First-principles data

| Formula | Space group | Case | Method | Result |
|---|---|---|---|---|
| CoNiAl2 | Pmma | (100) surface, 4.0 Å film | r2SCAN meta-GGA | density of states within about 0.2 eV of the Fermi energy 0.711 states/eV per atom |
| GaBN2 | P3m1, No. 156 | (11-20) surface, 8.6 Å slab | HSE06@PBE | calculated energy band gap 3.3 eV |